First-principles data

[r2SCAN meta-GGA] SnPd5 [C2/m]: average of the 12 shortest interatomic distances from the Pd site = 2.809 Å
[r2SCAN meta-GGA] Ni6PdMn2 [C2/m]: average of the 12 shortest interatomic distances from the Pd site = 2.596 Å
[DFT (PBEsol)] Pd3Co4Ru [Cm]: average of the 12 shortest interatomic distances from the Pd site = 2.623 Å
[DFT (PBEsol)] PdCo3V2 [C2]: average of the 12 shortest interatomic distances from the Pd site = 2.557 Å
[DFT (PBEsol)] PdNi4Co3 [P2/m]: average of the 12 shortest interatomic distances from the Pd site = 2.531 Å
[DFT (PBEsol)] AgPd [P2_1/m]: average of the 12 shortest interatomic distances from the Pd site = 2.800 Å
[r2SCAN meta-GGA] Ni2PdCo3 [P2/m]: average of the 12 shortest interatomic distances from the Pd site = 2.565 Å
[DFT (PBEsol)] Ni4Pt2Pd [C2/m]: average of the 12 shortest interatomic distances from the Pd site = 2.686 Å
[r2SCAN meta-GGA] Pd6Pt2Fe [C2/m]: average of the 12 shortest interatomic distances from the Pd site = 2.750 Å
[r2SCAN meta-GGA] Pd8PtCo2 [C2/m]: average of the 12 shortest interatomic distances from the Pd site = 2.744 Å
[DFT (PBEsol)] Ni3Pd4Co2 [C2/m]: average of the 12 shortest interatomic distances from the Pd site = 2.634 Å
[r2SCAN meta-GGA] NiPd3Mo [C2/c]: average of the 12 shortest interatomic distances from the Pd site = 2.714 Å